First-principles data

r2SCAN+rVV10 run on Cu4SO4Te [No. 2] finished: density = 6.16 g/cm³, E_hull (compound itself excluded from the hull) = 55 meV atom⁻¹, cohesion energy = 4.07 eV/atom, electronic DOS g(EF) = 0.07 per eV per atom
r²SCAN run on AuMgYO3 [No. 14] finished: density = 6.87 g/cm³, cohesion energy = 5.51 eV/atom